Formula  System  Method  Remark  BE(Hf 4f7/2) relative to E_vac of the surface prior to adsorption (single-line experimental calibration) [eV]
hydroxylated monoclinic HfO2(-111) surface (2.3 terminal OH/nm², 2.3 bridging OH/nm²)  Hf atom (in C6H17HfN2; bonded to H and 2 N, and to 2 O of the surface) of the adsorbed product of the step O-Hf(NEtMe)3* → O-HfH(NEtMe)2* + MeN=CHMe (earlier: Hf(NEtMe)4 binds at O-H and loses NEtMe as HNEtMe), coverage 0.76 per nm²  r²SCAN ΔSCF on r²SCAN+rVV10 geometries  its lab check passed, but had no case like this; its calibration, in a metal, may not carry over; the product may have lower forms; less sure for a transition metal in a compound  20.55